We ran PBEsol on the (001) surface plane of CV2 (Pbcn, no. 60) (5.0 Å thick) and found that its surface energy is 3.58 J/m2. When Cr4AgZnTe5Se3 (Cm, no. 8) is calculated with PBEsol+DMFT, the largest lasting moment of a d shell in the paramagnet is 3.393 μB and the largest instantaneous moment of a d shell is 3.595 μB. When As substituting for O (4-fold site) in MgCu2O3 (Pmmn) (1 in 24) is calculated with PBEsol, the density of states within about 0.4 eV of the Fermi level is 0.365 states/eV per atom. When Bi(Si) in Li4Ca2MgSi2N6 (C2/m, no. 12) (1/4 substitution) is calculated with r²SCAN, the theoretical widest gap near the Fermi level is 1.226 eV and the theoretical gap between filled and empty levels is 0.798 eV.